Ru(Me-amd)2(CO)2 adsorbed on Ru(10-15) precovered with 5.9 O per nm², 1.69 nm² cell, Me-amd: N,N'-dimethylacetamidinate; r²SCAN+rVV10//rev-vdW-DF2 (remark: the same calculation in rev-vdW-DF2 missed its lab check on clean surfaces; the layer rearranges into a higher form than its reference, and a lower one may exist; the search may have missed a lower arrangement of the layer); adsorbate binding energy (negative = attractive): -4.70 eV
SiH3CH3 adsorbed on Si-terminated CoSi2(111) precovered with 2.7 Me-amd per nm², 1.49 nm² cell, Me-amd: N,N'-dimethylacetamidinate; r²SCAN+rVV10//rev-vdW-DF2 (remark: the same calculation in rev-vdW-DF2 missed its lab check on clean surfaces; the layer rearranges into a lower form than its reference; the layer has a lower arrangement that the search missed); adsorbate binding energy (negative = attractive): -0.47 eV
Rh(Me-amd)(CO)2 adsorbed on Rh(111) precovered with 5.1 C2H5 per nm², 1.57 nm² cell, Me-amd: N,N'-dimethylacetamidinate; optB88-vdW//rev-vdW-DF2 (remark: the same calculation in rev-vdW-DF2 missed its lab check on clean surfaces; a ligand is bound by another atom than usual); adsorbate binding energy (negative = attractive): -1.58 eV; shift in adsorption energy vs. the clean surface (positive if weaker): 1.93 eV